First-principles data

According to r2SCAN meta-GGA, Al2BiP [I-42d] has a λ (r2SCAN, electron doping of 0.1 e/atom) of 0.43, a logarithmic average phonon frequency ω_log at a doping of 0.1 electrons per atom in r2SCAN of 11.1 meV, a superconducting critical temperature T_c at an electron doping of 0.1 per atom (anisotropic theory, r2SCAN) of 0.8 K and a SC transition temperature (r2SCAN, electron-doped, 0.1 e⁻/atom) of 0.6 K.

At the r2SCAN meta-GGA level, Nd3AlS6 [Cmc21] shows a λ (r2SCAN, electron doping of 0.1 e/atom) of 0.82, a logarithmic average phonon frequency ω_log at a doping of 0.1 electrons per atom in r2SCAN of 14.2 meV, a superconducting critical temperature T_c at an electron doping of 0.1 per atom (anisotropic theory, r2SCAN) of 8.5 K and a SC transition temperature (r2SCAN, electron-doped, 0.1 e⁻/atom) of 7.7 K.

According to r2SCAN meta-GGA, GaAl2P3 [Cc] has a λ (r2SCAN, electron doping of 0.1 e/atom) of 0.38, a logarithmic average phonon frequency ω_log at a doping of 0.1 electrons per atom in r2SCAN of 20.3 meV, a superconducting critical temperature T_c at an electron doping of 0.1 per atom (anisotropic theory, r2SCAN) of 0.6 K and a SC transition temperature (r2SCAN, electron-doped, 0.1 e⁻/atom) of 0.6 K.

According to r2SCAN meta-GGA, 4H-SnS2 [P63mc] has a λ (r2SCAN, electron doping of 0.1 e/atom) of 0.89, a logarithmic average phonon frequency ω_log at a doping of 0.1 electrons per atom in r2SCAN of 18.7 meV, a superconducting critical temperature T_c at an electron doping of 0.1 per atom (anisotropic theory, r2SCAN) of 12.8 K and a SC transition temperature (r2SCAN, electron-doped, 0.1 e⁻/atom) of 12.8 K.

At the r2SCAN meta-GGA level, PdSeS [P212121] shows a λ (r2SCAN, electron doping of 0.1 e/atom) of 1.22, a logarithmic average phonon frequency ω_log at a doping of 0.1 electrons per atom in r2SCAN of 13.7 meV, a superconducting critical temperature T_c at an electron doping of 0.1 per atom (anisotropic theory, r2SCAN) of 17.5 K and a SC transition temperature (r2SCAN, electron-doped, 0.1 e⁻/atom) of 15.1 K.